{"compound": "Ni5Cu7", "space_group": "P3m1", "method": "GGA-PBEsol", "formation energy per atom [eV/atom]": 0.0}
{"compound": "C5H5ClIAs", "space_group": "P21/m", "system": "at 1 GPa", "method": "HSE06+D3(BJ)", "calculated energy gap [eV]": 3.1}
{"compound": "PtSeO4", "space_group": "Cmcm", "system": "at 2.5 GPa", "method": "DFT-LDA", "conduction-band effective mass [m_0]": 0.55}
{"compound": "LaIrSn2", "space_group": "Cmcm", "method": "optB88-vdW", "remark": "doubtful: it includes the strain energy of another functional's geometry", "formation energy per atom [eV/atom]": -0.6}